With DFT (r2SCAN), we obtain for the (11-24) face of Sr<sub>3</sub>(BO<sub>3</sub>)P in P6<sub>3</sub>/mmc (O-terminated, with Sr beneath) a surface energy of 0.88 J/m2.

With DFT (r2SCAN), we obtain for the (110) surface of Mn3AuN in Pm-3m (ending in half a plane of Mn over MnAuN) a surface energy of 1.94 J/m2.

With r2SCAN+rVV10, we obtain for the (10-12) surface of Ba3OS2 in P-3m1 (ending in Ba over S) a surface energy of 0.44 J/m2.

With DFT (r2SCAN), we obtain for the (103) face of Mn<sub>2</sub>FeAl<sub>3</sub> in P4/mmm (Mn<sub>2</sub>FeAl<sub>3</sub>-terminated, with Mn<sub>2</sub>FeAl<sub>3</sub> beneath) a surface energy of 1.59 J/m2.

Calculations on the (0001) face of LaIr<sub>3</sub> in R-3m (terminated by half a layer of Ir, with La beneath) with DFT (r2SCAN) yield a surface energy of 1.71 J/m2.

With DFT (r2SCAN), we obtain for the (021) face of Sr<sub>4</sub>RhTaO<sub>8</sub> in Cmmm (terminated by half a layer of Rh, with O beneath) a surface energy of 1.43 J/m2.

Calculations on the (100) face of ordered PbZr<sub>0.5</sub>Ti<sub>0.5</sub>O<sub>3</sub> in I4mm (terminated by 2 O, with Pb<sub>2</sub>ZrTiO<sub>2</sub> beneath) with DFT (r2SCAN) yield a surface energy of 0.89 J/m2.

With DFT (r2SCAN), we obtain for the (110) face of Ca<sub>5</sub>Pt<sub>4</sub>Au in P4/mmm (Ca<sub>5</sub>Pt<sub>4</sub>Au-terminated, with Ca<sub>5</sub>Pt<sub>4</sub>Au beneath) a surface energy of 0.84 J/m2.

Calculations on the (101) face of CaCo<sub>2</sub>Ge<sub>2</sub> in I4/mmm (terminated by half a layer of Ca, with Co beneath) with DFT (r2SCAN) yield a surface energy of 1.55 J/m2.

With DFT (r2SCAN), we obtain for the (101) face of Y<sub>2</sub>Co<sub>2</sub>Cu in Immm (terminated by half a layer of Cu, with Y beneath) a surface energy of 1.54 J/m2.

With r2SCAN+rVV10, we obtain for the (01-1) surface of CdC12N2H10Br2 in P-1 (ending in H over Br) a surface energy of 0.15 J/m2.

Calculations on the (102) face of EuCuTeF in P4/nmm (CuF-terminated, with Te beneath) with DFT (r2SCAN) yield a surface energy of 0.38 J/m2.

With DFT (r2SCAN), we obtain for the (110) surface of K2Zn(NH2)4 in P-1 (ending in 2 H over H) a surface energy of 0.13 J/m2.

With DFT (r2SCAN), we obtain for the (110) face of SrCoZn<sub>2</sub>Ga in P4/mmm (terminated by half a layer of Zn, with SrCoGa beneath) a surface energy of 1.03 J/m2.

Calculations on the (101) face of UCoAs<sub>2</sub> in P4/nmm (As-terminated, with CoAs beneath) with DFT (r2SCAN) yield a surface energy of 1.22 J/m2.

With DFT (r2SCAN), we obtain for the (001) face of AgAs<sub>3</sub>O<sub>8</sub> in C2/m (terminated by half a layer of Ag, with O beneath) a surface energy of 0.34 J/m2.

Calculations on the Ag2HgGeO4(010) surface in Fmm2, no. 42 (top layer half a plane of Ag, then O) with DFT (r2SCAN) yield a surface energy of 0.47 J/m2.

Calculations on the (001) face of AgAl(SO<sub>4</sub>)<sub>2</sub> in C2/m (terminated by half a layer of Ag, with O beneath) with DFT (r2SCAN) yield a surface energy of 0.36 J/m2.

With r2SCAN+rVV10, we obtain for the (001) surface of Cu(NH3)2Br in C2/c (ending in H over half a plane of Cu and NH) a surface energy of 0.34 J/m2.

Calculations on the (010) face of LaIr<sub>2</sub>Si in Cmcm (Ir-terminated, with La beneath) with DFT (r2SCAN) yield a surface energy of 1.40 J/m2.

Calculations on the (100) face of Ba<sub>2</sub>Cr<sub>3</sub>As<sub>2</sub>O<sub>2</sub> in I4/mmm (Ba<sub>2</sub>Cr<sub>3</sub>As<sub>2</sub>O<sub>2</sub>-terminated, with Ba<sub>2</sub>Cr<sub>3</sub>As<sub>2</sub>O<sub>2</sub> beneath) with DFT (r2SCAN) yield a surface energy of 1.07 J/m2.

Calculations on the (01-12) surface plane of BaSnF6 (barium hexafluorostannate) in #148 (F termination above F) with DFT (r2SCAN) yield a surface energy of 0.44 J/m2.

With DFT (r2SCAN), we obtain for the (101) face of GdZnAsO in P4/nmm (As-terminated, with ZnO beneath) a surface energy of 0.95 J/m2.

With DFT (r2SCAN), we obtain for the (010) face of Hf<sub>3</sub>ZnN in Cmcm (Zn-terminated, with 2 Hf beneath) a surface energy of 2.20 J/m2.

Calculations on the (311) face of Ba<sub>2</sub>HfSnO<sub>6</sub> in Fm-3m (terminated by half a layer of Sn, with BaO<sub>3</sub> beneath) with DFT (r2SCAN) yield a surface energy of 1.60 J/m2.

Calculations on the (100) surface of Cu2Se3 in Fdd2 (ending in Cu over Se) with DFT (r2SCAN) yield a surface energy of 0.36 J/m2.

Calculations on the (001) face of SrMgZnGe<sub>2</sub> in I-4m2 (terminated by half a layer of Sr, with Ge beneath) with DFT (r2SCAN) yield a surface energy of 0.78 J/m2.

With DFT (r2SCAN), we obtain for the (100) face of half-Heusler MnPtSb (terminated by half a layer of Pt, with MnSb beneath) a surface energy of 1.24 J/m2.

Calculations on the (010) surface of Ba2Bi2O2Se3 in C2/m (ending in Se (out of Ba2Bi2O2Se3) over Ba2Bi2O2Se2 (out of Ba2Bi2O2Se3) and Ba2Bi2O2Se3) with r2SCAN+rVV10 yield a surface energy of 0.69 J/m2.

Calculations on the (111) surface of Heusler Ni2TiGa in Fm-3m (ending in half a plane of Ga over Ni) with DFT (r2SCAN) yield a surface energy of 2.19 J/m2.

Calculations on the (001) surface of C2H3CuN4S in P21/c (ending in half a plane of N over H) with r2SCAN+rVV10 yield a surface energy of 0.29 J/m2.

With DFT (r2SCAN), we obtain for the (101) surface of Ba3In2O6 in I4/mmm (ending in InO over O) a surface energy of 0.77 J/m2.